| crystal | system | functional | remark | result |
|---|---|---|---|---|
| an extra La atom in amorphous Ru50Ti50 | relaxed from the largest voids, mean over sites | PBEsol on r²SCAN geometries | the same calculation in r2SCAN missed its lab check; a learned potential made the glass; single hops understate the barrier to diffusion | single-hop diffusion barrier, easiest hop 1.28 eV |
| Pt atom dissolved interstitially in amorphous Ni50Zr50 | starting positions at the largest voids, after relaxation, mean over sites | RPBE on r²SCAN geometries | the same calculation in r2SCAN missed its lab check; a learned potential made the glass; single hops understate the barrier to diffusion | single-hop diffusion barrier, easiest hop 1.01 eV |
| Hf atom dissolved interstitially in amorphous W64B20N16 | starting positions at the largest voids, after relaxation, mean over sites | RPBE on r²SCAN geometries | the same calculation in r2SCAN missed its lab check; a learned potential made the glass; some hops don't start from their lowest state; single hops understate the barrier to diffusion | single-hop diffusion barrier, easiest hop 2.76 eV; solution energy at the saddle point of the lowest-barrier hop, relative to bulk Hf 2.21 eV |
| an extra In atom in amorphous Ti38B25N37 | relaxed from the largest voids, mean over sites | r2SCAN | this method missed its lab check; a learned potential made the glass; single hops understate the barrier to diffusion | single-hop diffusion barrier, easiest hop 1.94 eV; solution energy at the saddle point of the lowest-barrier hop, relative to bulk In 4.01 eV |
| Bi atom dissolved interstitially in amorphous Ta50C25N25 | starting positions at the largest voids, after relaxation, mean over sites | r2SCAN | this method missed its lab check; a learned potential made the glass; other atoms move most in some hops; single hops understate the barrier to diffusion | single-hop diffusion barrier, easiest hop 3.58 eV |
| P atom dissolved interstitially in amorphous Mo2C | starting positions at the largest voids, after relaxation, mean over sites | r2SCAN | this method missed its lab check; a learned potential made the glass; single hops understate the barrier to diffusion | single-hop diffusion barrier, easiest hop 1.38 eV; solution energy at the saddle point of the lowest-barrier hop, relative to bulk P 1.11 eV |
| Li atom dissolved interstitially in amorphous Cu50Ta50 | starting positions at the largest voids, after relaxation, mean over sites | RPBE on r²SCAN geometries | the same calculation in r2SCAN missed its lab check; a learned potential made the glass; single hops understate the barrier to diffusion | single-hop diffusion barrier, easiest hop 0.83 eV |
| V atom dissolved interstitially in amorphous Ru46W28N26 | starting positions at the largest voids, after relaxation, mean over sites | PBEsol on r²SCAN geometries | the same calculation in r2SCAN missed its lab check; a learned potential made the glass; some hops end in hardly any well; the glass settled further at some sites; single hops understate the barrier to diffusion | single-hop diffusion barrier, easiest hop 1.07 eV; solution energy at the saddle point of the lowest-barrier hop, relative to bulk V 0.02 eV |
| an extra Zr atom in amorphous TiB2 | relaxed from the largest voids, mean over sites | RPBE on r²SCAN geometries | the same calculation in r2SCAN missed its lab check; a learned potential made the glass; single hops understate the barrier to diffusion | single-hop diffusion barrier, easiest hop 3.12 eV |
| Bi atom dissolved interstitially in amorphous Ru50Ta50 | starting positions at the largest voids, after relaxation, mean over sites | RPBE on r²SCAN geometries | the same calculation in r2SCAN missed its lab check; a learned potential made the glass; some hops don't start from their lowest state; single hops understate the barrier to diffusion | single-hop diffusion barrier, easiest hop 0.96 eV |
| Ta atom dissolved interstitially in amorphous Zr41Si11N48 | starting positions at the largest voids, after relaxation, mean over sites | RPBE on r²SCAN geometries | the same calculation in r2SCAN missed its lab check; a learned potential made the glass; other atoms move most in some hops; some hops don't start from their lowest state; the glass settled further at some sites; single hops understate the barrier to diffusion | single-hop diffusion barrier, easiest hop 1.23 eV; solution energy at the saddle point of the lowest-barrier hop, relative to bulk Ta 1.82 eV |